Calculations on a neutral N vacancy (site 5 of 6) in InGaAl4N6 (Cm) (36-atom cell) with DFT (PBE) (remark: doubtful: the moment doesn't fit the electron count, so bands are partly filled on this k-mesh) yield a net spin moment of the cell of 0.685 μB and a largest spin moment on one atom of 0.044 μB.
Calculations on a (0 1 0)-oriented In2GaP2As surface (Imm2) (film thickness 18.4 Å) with HSE06@PBE yield a calculated band gap of 1.47 eV.
With MACE-MPA-0 (machine-learned potential), we obtain for 3C-silicon carbide (F-43m) a highest zone-centre vibration of the computed cell of 813.7 cm⁻¹.
Calculations on LaCuSbO (P4/nmm) with revPBE yield a formation energy of -1.59 eV/atom.